Computed values

YCuOTe [P4/nmm] by DFT (r2SCAN) (remark: without LO-TO splitting) => highest Γ-point phonon frequency 490 1/cm
Fe2Sb2O7 [C2/m] by WC (remark: not the ground state) => net spin moment 0.75 μB/atom
SrSc2O4 [Ama2], ε_biax = -0.5% in the (010) plane by MACE-MPA-0 (machine-learned potential) => cell volume per atom 17.6 Å³/atom
KMgCuSe2 [P2/c] by hybrid DFT (HSE06) => calculated lowest direct bandgap 3.457 eV
AgScSe2 [I-42d], lattice fixed to that of AgInSe2 by DFT-PBEsol (remark: without LO-TO splitting) => highest Γ-point phonon frequency 267 1/cm
La3YIn4O12 [Pm] by SevenNet-0 (machine-learned potential) => E_form -2.55 eV/atom
FeInAl2 [I4/mmm] by hybrid DFT (HSE06) (remark: doubtful) => E_form 0.12 eV/atom
GaAu2Cu9 [P-3m1] by MACE-MPA-0 (machine-learned potential) => C44 34.79 GPa, Poisson's ratio (Voigt–Reuss–Hill average) 0.356, aggregate compressional wave velocity V_P 4.153 km s⁻¹, polycrystalline transverse sound velocity 1.964 km s⁻¹, θ_D from elastic constants 277.7 K